compound  system  theory  remark  result
Ni(CO) adspecies on the Al termination of Ni2Al3(10-11)  -  optB88-vdW//rev-vdW-DF2  the same calculation in rev-vdW-DF2 missed its lab check  formation energy (reference phases: Ni(s), CH4(g), H2O(g), H2(g)) 0.64 eV
P-on-In substitution close to the interface of a pseudomorphic In0.5Ga0.5As layer on InP(001)  3.8 Å into the InP from interface 1, at a site bonded to 4 P, Fermi level at the VBM of In0.5Ga0.5As, against black P and tetragonal In  HSE06  one site in one model; a hybrid's energy for a metal is a doubtful reference; not checked against measurements  formation energy (q = +2) 1.79 eV; formation energy (q = +1) 2.22 eV; formation energy (q = 0) 2.76 eV; formation energy (q = -1) 4.02 eV
chlorine interstitial (Cl_i) in a-In-Ga-Zn-O with In:Ga:Zn = 2:3:1  at a site where it rests at charge -1 as a chloride ion, with Cl bonded to In at 2.55 Å, In at 2.76 Å, Fermi level at the conduction band minimum, against ½Cl2  HSE06 (relaxed in HSE06)  a learned potential made the glass; not checked against measurements; one site in one model; includes a lasting rearrangement of the glass  defect formation energy, q = -1 -0.59 eV
Sn on In's site near the interface of amorphous Al2O3 on amorphous In3GaZn2O8  2.4 Å into the amorphous In3GaZn2O8 from interface 1, at a site bonded to 5 O, Fermi level at the VBM of amorphous In3GaZn2O8, against grey Sn and tetragonal In  HSE06  one site in one model; a hybrid's energy for a metal is a doubtful reference; not checked against measurements  formation energy (q = +1) -2.25 eV
CHCHC adspecies on the Al termination of NiAl(100)  -  rev-vdW-DF2  this method missed its lab check  energy of formation from CH4(g) and H2(g) 3.27 eV
one H2O molecule incorporated in a-Ga2O3 (intact or as two OH groups)  mean over sites beside voids, Fermi level at the conduction band minimum, against water vapour  r2SCAN  a learned potential made the glass; not checked against measurements, and a related check on crystals missed; without dispersion  E_f for the hydroxyl-pair configuration, charge 0 -1.06 eV; formation energy, charge 0, as a whole molecule -0.64 eV
near-interface oxygen interstitial in a-HfO2/ML-MoS2  0.0 Å into the monolayer MoS2 from interface 2, bonded to 1 Hf + 1 S at charge 0, bonded to 1 Hf + 1 S at charge -2, Fermi level at the VBM of monolayer MoS2, against O2 molecules  HISS  one site in one model; includes a wider rearrangement of the stack; not converged with the cell's size; not checked against measurements  formation energy (q = 0) -0.67 eV; formation energy (q = -1) 1.42 eV; formation energy (q = -2) 3.42 eV
an O vacancy holding one H in amorphous In-Sb oxide (In:Sb = 5:1)  mean over sites, Fermi level at the conduction band minimum, against ½O2 and ½H2  HISS  a learned potential made the glass; not checked against measurements  defect formation energy, q = +1 3.31 eV
an Al vacancy near the interface of pseudomorphic Al0.5Ga0.5N on GaN(0001)  3.5 Å into the Al0.5Ga0.5N from interface 2, the N face, (000-1), of GaN against Al0.5Ga0.5N, at a site bonded to 4 N, Fermi level at the VBM of GaN, against fcc Al  r2SCAN  one site in one model; the defect moves or rebonds away from this site; not checked against measurements  formation energy (q = +2) 9.83 eV
extra Na atom at an interstitial site near the amorphous Al2O3/amorphous InGaZn4O7 interface  1.4 Å into the amorphous Al2O3 from interface 1, bonded to 6 O at charge +1, Fermi level at the VBM of amorphous InGaZn4O7, against bcc Na  r2SCAN  one site in one model; not checked against measurements  formation energy (q = +1) -2.59 eV
Al(N(CH3)2)3Cl adsorbed on Al/Cu-terminated θ-CuAl2(101)  -  r2SCAN+rVV10//rev-vdW-DF2  the same calculation in rev-vdW-DF2 missed its lab check; the surface itself rearranges  ΔE_f (vs. Al(s), CH4(g), NH3(g), HCl(g), H2(g)) 1.41 eV
Hf(NH2)Cp2Cl adsorbed on Hf/N-terminated HfN(100)  -  r2SCAN+rVV10//rev-vdW-DF2  the same calculation in rev-vdW-DF2 missed its lab check  ΔE_f (vs. Hf(s), CH4(g), HCl(g), NH3(g), H2(g)) 5.30 eV
SiHCl2 adsorbate on delta-Ni2Si(100) indexed with b < a < c, Ni termination, precovered with Cl at 5.7 nm⁻²  1.05 nm² cell  r2SCAN+rVV10//rev-vdW-DF2  the same calculation in rev-vdW-DF2 missed its lab check on clean surfaces; the layer rearranges into a higher form than its reference, and a lower one may exist  formation energy (gas-phase references: HCl, SiH4, H2) -3.13 eV; shift in adsorption energy vs. the clean surface (positive if weaker) 0.63 eV
interstitial H near the interface of GeO2 on Ge(111)  6.2 Å into the Ge from interface 1, bonded to 2 Ge at charge +1, bonded to 1 Ge at charge -1, Fermi level at the VBM of Ge, against H2 molecules  r2SCAN  one site in one model; not checked against measurements  formation energy (q = +1) 1.34 eV; formation energy (q = 0) 1.61 eV; formation energy (q = -1) 1.65 eV
Ir(CH2CH)(C2H4)/Ir(100)  -  r2SCAN+rVV10//rev-vdW-DF2  the same calculation in rev-vdW-DF2 missed its lab check  energy of formation from Ir(s), CH4(g) and H2(g) 2.51 eV
Cl on O's site in amorphous In-Zn oxide (In:Zn = 2:1)  at an O site originally bonded to Zn at 2.07 Å, Zn at 2.10 Å, In at 2.17 Å, In at 2.32 Å, Fermi level at the conduction band minimum, against ½Cl2 and ½O2  HSE06  a learned potential made the glass; not checked against measurements; one site in one model  defect formation energy, q = +1 0.40 eV
extra O atom at an interstitial site near the amorphous HfO2/amorphous Al2O3 interface  3.1 Å into the amorphous HfO2 from interface 1, bonded to 2 Hf + 1 O at charge +2, bonded to 3 Hf at charge -2, Fermi level at the VBM of amorphous HfO2, against O2 molecules  HISS  one site in one model; not converged with the cell's size; not checked against measurements  formation energy (q = +2) -1.76 eV
AlH(CH3) adsorbed on Al/Co-terminated CoAl(110) precovered with 6.6 CH3 per nm²  0.91 nm² cell  r2SCAN+rVV10//rev-vdW-DF2  the same calculation in rev-vdW-DF2 missed its lab check on clean surfaces; the layer rearranges into a higher form than its reference, and a lower one may exist; the slab's lower magnetic state isn't used  ΔE_f vs. Al(s) and CH4(g) -0.88 eV; shift in adsorption energy vs. the clean surface (positive if weaker) 0.90 eV
cyclo[CH2CH2CH2CH2CH](ads) on RuAl(110), Al/Ru-terminated  -  optB88-vdW//rev-vdW-DF2  the same calculation in rev-vdW-DF2 missed its lab check  energy of formation from CH4(g) and H2(g) 3.32 eV
interstitial H near the interface of pseudomorphic Si on Si0.75Ge0.25(001)  4.1 Å into the Si0.75Ge0.25 from interface 1, bonded to 2 Si at charge +1, bonded to 1 Si at charge -1, Fermi level at the VBM of Si0.75Ge0.25, against H2 molecules  HSE06  one site in one model; not checked against measurements  formation energy (q = +1) 1.01 eV; formation energy (q = 0) 1.73 eV; formation energy (q = -1) 2.06 eV
interstitial Cl in amorphous In-Ga-Zn oxide (In:Ga:Zn = 5:1:6)  at a site where it rests at charge -1 as a chloride ion, with Cl bonded to Zn at 2.34 Å, Zn at 2.43 Å, Zn at 2.51 Å, Fermi level at the conduction band minimum, against ½Cl2  HSE06  a learned potential made the glass; not checked against measurements; one site in one model; includes a lasting rearrangement of the glass  defect formation energy, q = -1 -0.76 eV
O vacancy near the interface between amorphous Al2O3 and bixbyite In2O3(001), Al2O3 on top  1.1 Å into the amorphous Al2O3 from interface 2, at a site bonded to 3 Al + 1 In, Fermi level at the VBM of bixbyite In2O3, against O2 molecules  HSE06  one site in one model; not checked against measurements  formation energy (q = 0) 5.29 eV
SiI3 on Si-terminated hexagonal MoSi2(10-11)  -  RPBE//rev-vdW-DF2  the same calculation in rev-vdW-DF2 missed its lab check; the surface itself rearranges; an adsorbate has partly split  formation energy (gas-phase references: HI, SiH4, H2) -1.87 eV
CHCHCCH/Pt(111)  -  optB88-vdW//rev-vdW-DF2  the same calculation in rev-vdW-DF2 missed its lab check  energy of formation from CH4(g) and H2(g) 4.43 eV
a W vacancy near the interface of amorphous Al2O3 on monolayer WSe2  3.2 Å into the monolayer WSe2 from interface 2, at a site bonded to 6 Se, Fermi level at the VBM of monolayer WSe2, against bcc W  HISS  one site in one model; the carrier is trapped on other atoms nearby; a hybrid's energy for a metal is a doubtful reference; not checked against measurements  formation energy (q = -1) 6.59 eV; formation energy (q = -2) 7.58 eV
As on Al's site near the interface of Al2O3 on cation-terminated In0.5Ga0.5As(001)  5.8 Å into the amorphous Al2O3 from interface 1, the upper cation-terminated (001) face of In0.5Ga0.5As against Al2O3, at a site bonded to 5 O, Fermi level at the VBM of In0.5Ga0.5As, against grey As and fcc Al  HISS  one site in one model; a hybrid's energy for a metal is a doubtful reference; not checked against measurements  formation energy (q = +2) 5.75 eV; formation energy (q = +1) 6.94 eV
chlorine interstitial (Cl_i) in a-In-Ga-Zn-O with In:Ga:Zn = 4:1:1  at a site where it rests at charge -1 as a chloride ion, with Cl bonded to Zn at 2.33 Å, Zn at 2.52 Å, In at 2.64 Å, Fermi level at the conduction band minimum, against ½Cl2  DD-PBE0  a learned potential made the glass; not checked against measurements; one site in one model; includes a lasting rearrangement of the glass  defect formation energy, q = -1 -1.36 eV
gallium substituting for hafnium near the interface of amorphous HfO2 on amorphous In3GaZn2O8  1.9 Å into the amorphous HfO2 from interface 1, at a site bonded to 8 O, Fermi level at the VBM of amorphous In3GaZn2O8, against α-Ga and hcp Hf  r2SCAN  one site in one model; includes a wider rearrangement of the stack; not converged with the cell's size; not checked against measurements  formation energy (q = +1) 6.56 eV
adsorbed N(CH3)2 on Si-terminated Mo3Si(110) carrying 8.9 pre-adsorbed C per nm²  1.35 nm² cell  r2SCAN+rVV10//rev-vdW-DF2  the same calculation in rev-vdW-DF2 missed its lab check on clean surfaces; the surface itself rearranges; may include a further rebuilding of the surface  formation energy (gas-phase references: CH4, NH3, H2) 0.68 eV; shift in adsorption energy vs. the clean surface (positive if weaker) -0.52 eV
Zr(N(CH3)2)2 adsorbed on Al-terminated D023-ZrAl3(110)  -  r2SCAN+rVV10//rev-vdW-DF2  the same calculation in rev-vdW-DF2 missed its lab check  formation energy (reference phases: Zr(s), CH4(g), NH3(g), H2(g)) 1.34 eV
NH2 on acac-precovered Mo(110) (2.3 acac/nm²)  1.75 nm² cell, acac: acetylacetonate  optB88-vdW//rev-vdW-DF2  the same calculation in rev-vdW-DF2 missed its lab check on clean surfaces; the layer rearranges into a lower form than its reference  energy of formation from NH3(g) and H2(g) -1.09 eV
F on O's site in amorphous In-Ga-Zn oxide (In:Ga:Zn = 10:1:1)  at an O site originally bonded to Ga at 1.83 Å, Zn at 1.94 Å, In at 2.13 Å, Fermi level at the conduction band minimum, against ½F2 and ½O2  HISS  a learned potential made the glass; not checked against measurements; one site in one model; may include the glass's own relaxation; includes a lasting rearrangement of the glass  defect formation energy, q = +1 -1.85 eV